| Formula | Symmetry | Case | observed | Functional | Remark | Electron affinity (EA) [eV] |
|---|---|---|---|---|---|---|
| 2H-GaSb(10-10) surface | - | 11.4 Å film | GaSb (cubic, F-43m): electron affinity = 4.06 eV (300 K) | DFT-r2SCAN | - | 4.0 |
| hexagonal diamond (C) | - | (10-11) surface, 12.5 Å film, hydrogen-capped | - | HSE06@PBE | - | 0.7 |
| orthorhombic Sn2S3Se | No. 26 | free-standing 2D crystal, 1 layer | - | revPBE+D3(BJ) | doubtful | 5.3 |
| trigonal Hg3SeTe2(11-20) surface | No. 156 | 9.1 Å film | - | DFT-PBEsol | - | 4.4 |
| platinum telluride PtTe2 | - | point defect Bi_Pt in a sheet, 1 in 12 | - | DFT-PBE | - | 4.7 |
| orthorhombic hafnium tin oxide HfSnO4(100) surface | No. 65 | 16.9 Å film | - | DFT-r2SCAN | - | 5.7 |
| cubic Ag2O(111) surface | - | 10.9 Å film | - | DFT-r2SCAN | - | 4.4 |
| tetragonal zirconium titanium oxide ZrTiO4(100) surface | No. 119 | 5.9 Å film | - | DFT-HSE06 | - | 3.6 |
| trigonal In3NP2(11-20) surface | No. 156 | 3.9 Å film | - | DFT-r2SCAN | - | 3.7 |
| orthorhombic BAl2P2As(100) surface | No. 44 | 5.5 Å film | - | PBE0@PBE | - | 4.6 |
| tetragonal Bi2O2Se(101) surface | No. 139 | 7.4 Å film | - | HSE06@PBE | - | 2.7 |
| trigonal ZrSiC2(11-20) surface | No. 156 | 8.2 Å film | - | DFT-PBEsol | doubtful: the cells may differ in a second way, such as a distortion that only some of them made, so their differences needn't come from the stated change | 3.2 |